In7NP3As3 (Imm2)
functional: PBE0
calculated largest eigenvalue gap in the neighborhood of the Fermi level: 0.957 eV
calculated energy of the lowest unoccupied state relative to the highest occupied state: 0.957 eV

CsGeO$_6$I (P312, no. 149), neutral H interstitial defect, 27-atom cell
functional: DFT-LDA
remark: doubtful
calculated largest eigenvalue gap in the neighborhood of the Fermi level: 1.531 eV